First-principles data

When the reaction Ir(C2H4)2(acac)* → Ir(C2H4)2* + acac* on Ir(211) precovered with 4.4 Al per nm² (1.82 nm² cell, acac: acetylacetonate) is calculated with optB88-vdW//rev-vdW-DF2 (remark: the same calculation in rev-vdW-DF2 missed its lab check on clean surfaces' barriers; the barrier may be far too high, as the path may not begin at the reactant's lowest pose; no saddle was found on the path), the energy of the proposed path's top relative to the gas-phase reactant is -3.17 eV.